## PtNiAl3 (space group No. 156)
SevenNet-l3i5 (machine-learned potential) results
remark: without LO-TO splitting
highest optical phonon frequency at Γ: 357 cm-1